Computed values

According to DFT (LDA), BaSrCaTcO6 (I-4) (remark: doubtful: it includes the strain energy of another functional's geometry) has an energy of mixing from Ba2CaTcO6 and Sr2CaTcO6 in the I4/m structure of 8.269 meV/atom.